First-principles data

Crystal & Symmetry & Case & Theory & Theoretical band gap [eV] & experimental value \\
\hline
NaK4At5 & R-3m, rhombohedral & (11-20) surface plane, 7.5 Å thin film & HSEsol & 3.4 & - \\
gamma-TeO2 & P2_12_12_1, orthorhombic & - & HISS & 4.8 & TeO2 (amorphous): optical gap 3.44 eV \\
PbAt2 & R-3m, rhombohedral & atomically thin sheet, 2L & HSE & 2.5 & - \\
Cu2PtAgIr8 & Imm2, orthorhombic & - & HSE & 0.0 & - \\
SnTi2N & P6_3/mmc, hexagonal & (11-20) surface plane, 7.8 Å thin film & HSE & 0.0 & - \\
SrBa & - & film with its surfaces parallel to the (10-10) planes, with a thickness of about 11 Å & HSE & 0.0 & - \\
PdRuP & F-43m, cubic & (110) surface plane, 9.8 Å thin film & HSEsol & 0.0 & - \\
MoPt2Si2Ge & - & (010) film, about 9 Å thick (on the ordered crystal's own axes) & MS-PBEl & 0.0 & - \\
InPdPtLa & P-6m2, hexagonal & (11-20) surface plane, 9.2 Å thin film & HSE & 0.0 & - \\
Al3Ga2RuSc3 & P-62m, hexagonal & (10-10) surface plane, 5.7 Å thin film & PBEsol+DMFT & 0.0 & - \\
MoV2S6 & C2/m, monoclinic & - & r²SCAN+D3(BJ) & 0.0 & - \\
AlAgZr & I4mm, tetragonal & (100) surface plane, 10.6 Å thin film & HSE & 0.0 & - \\
In2MgAs2 & P6_3/mmc, hexagonal & (0001) surface plane, 8.6 Å thin film & HSE & 0.0 & - \\
ZnPdF6 & R-3, rhombohedral & (11-20) surface plane, 10.0 Å thin film & HISS & 3.9 & - \\
Al2BPAs2 & P3m1, trigonal & - & HISS+SOC & 1.3 & - \\
Ce2Si7 & Cmmm, orthorhombic & (110) surface plane, 17.1 Å thin film & GGA-PBEsol & 0.0 & - \\